First-principles data

PBE0-D3(BJ)//ωB97X-D3(BJ) gives the gas-phase dissociative electron attachment e⁻ + SnCl2(NCMe) → SnCl2⁻ + MeCN (NCMe: acetonitrile) (remark: not checked against measurements) a thermochemical threshold at 0 K of -1.00 eV.

ωB97M-V/SMD//B3LYP-D4 with 12 explicit outer waters plus a DLPNO-CCSD(T) correction found without them gives the aqueous equilibrium [Zn(H2O)6]²⁺ + CHN4⁻ ⇌ [Zn(CHN4)(H2O)5]⁺ + H2O (ligand, in any protonation state: tetrazolate) (remark: the same calculation in ωB97M-V/SMD missed its lab check; the method's mean absolute error on like measurements is 2.3 log units) a base-10 logarithm of the binding constant K at 25 °C of 5.0.